{"compound": "triclinic C20H13IO2S", "space_group": "P-1", "method": "r2SCAN+rVV10", "effective mass of holes at an angle of 18° to [1−11] [m₀]": 5.2, "effective hole mass at 23 degrees from the direction perpendicular to the a–c plane [m₀]": 12, "effective mass of holes at an angle of 9° to [10−1] [m₀]": 36}
{"compound": "tetragonal O1 P1 Sb1 Sr4", "space_group": "I4mm", "method": "r2SCAN+rVV10", "valence-band hole effective mass within the ab plane [m₀]": 0.34, "hole effective mass along the c axis [m₀]": 37}
{"compound": "orthorhombic Cs1 Li1 O3 Th1", "space_group": "Cmcm", "method": "r2SCAN", "hole effective mass along the c axis [m₀]": 0.54, "m_h* along a [m₀]": 2.5}
{"compound": "SrY2Se4", "space_group": "Cmcm", "method": "r2SCAN+rVV10", "hole effective mass along the c axis [m₀]": 0.40, "hole effective mass along the b axis [m₀]": 1.5, "m_h* along a [m₀]": 2.5}
{"compound": "Tl2(SeH)I", "space_group": "P21/m", "method": "r2SCAN+rVV10", "hole effective mass along the b axis [m₀]": 0.36, "effective hole mass along a direction tilted 6° from the c axis [m₀]": 0.47, "hole effective mass m_h* at 6° from the (100) normal [m₀]": 1.8}
{"compound": "tetragonal F1 O3 Ra2 Sc1", "space_group": "I4mm", "method": "r2SCAN", "valence-band hole effective mass within the ab plane [m₀]": 2.2, "hole effective mass along the c axis [m₀]": 22}
{"compound": "monoclinic K3 S6 U1 Y2", "space_group": "C2/m", "method": "r2SCAN+rVV10", "hole effective mass along the b axis [m₀]": 8.1, "m_h* along a [m₀]": 8.1}
{"compound": "monoclinic K1 Rb1 S2 Se1 Si1", "space_group": "C2/m", "method": "r2SCAN+rVV10", "hole effective mass along the b axis [m₀]": 1.3, "hole effective mass m_h* at 22° from the (001) normal [m₀]": 1.7, "m_h* along [10−1] [m₀]": 5.7}
{"compound": "rhombohedral As2 Ca1 U1", "space_group": "R-3m", "method": "r2SCAN+rVV10", "valence-band hole effective mass within the ab plane [m₀]": 2.3, "hole effective mass along the c axis [m₀]": 12}
{"compound": "orthorhombic Cl4 Fr5 H1", "space_group": "Immm", "method": "r2SCAN+rVV10", "hole effective mass along the b axis [m₀]": 1.0, "m_h* along a [m₀]": 5.9}
{"compound": "orthorhombic C12H9InO6", "space_group": "Pmc21", "method": "r2SCAN+rVV10", "hole effective mass along the b axis [m₀]": 1.1, "hole effective mass along the c axis [m₀]": 2.2}
{"compound": "tetragonal Ge1 Se4 Zn2", "space_group": "I-4", "method": "r2SCAN", "valence-band hole effective mass within the ab plane [m₀]": 0.57, "hole effective mass along the c axis [m₀]": 0.77}